* Ba6IrPt2 (space group R-3), La substituting for Ba, 1 in 24: PET-OMat-S (machine-learned potential) ΔE_sub -0.63 eV
* Hf3 Te2 (space group I4/mmm, no. 139), Au substituting for Hf (13-fold site), 1 in 15: mBEEF (remark: doubtful: it includes the strain energy of another functional's geometry) ΔE_sub 0.43 eV
* Cu4 Ga3 La2 Sn1 (space group C222, no. 21), Au substituting for Ga (5-fold site), 1 in 9: N12 (remark: doubtful: it includes the strain energy of another functional's geometry) ΔE_sub 0.52 eV
* Ca1 Si3 (space group I4/mmm, no. 139), Al substituting for Si (site 2 of 2), 1 in 48: GGA-PBEsol ΔE_sub 0.02 eV